triclinic C₈H₅IN₂O₆ [#2] | rVV10 (remark: doubtful) | orientationally averaged effective hole mass (harmonic average) 7.370 m₀
monoclinic VHfSe₃Te [#6] | r²SCAN+D3(BJ) | average Hf-site bond length (6 nearest neighbors) 2.705 Å
hexagonal BaRhO₃ [#194] | r2SCAN | DOS near E_F (about ±0.2 eV) 0.564 states/eV per atom
monoclinic Pb₃STeSe [#12], (100) in-plane biaxial strain of +1.2% | MVS | calculated bandgap energy 0.69 eV
orthorhombic HfRhPb [#62], fixed HfRhGe cell | HISS | DOS near E_F (about ±0.4 eV) 0.344 states/eV per atom
rhombohedral CdSc₂SiO₆ [#146] | MACE-MPA-0 (machine-learned potential) | lowest q = 0 optical phonon frequency ν_opt (minus sign if imaginary) 49.81 cm^-1
Cu2AuGaSe4 [I-42m], -2% biaxial strain in the (100) plane | r2SCAN | lattice constant c 10.83 Å | calculated density 6.690 g/cm3 | average nearest-neighbor distance 2.404 Å | shortest center-to-vertex distance in the Au coordination polyhedron 2.550 Å | longest Au bond length in the first coordination shell 2.550 Å | strain along the (100) plane normal 3.216 %
orthorhombic InB₄Sb₅ [#44] | OFR2 | calculated bandgap energy 0.00 eV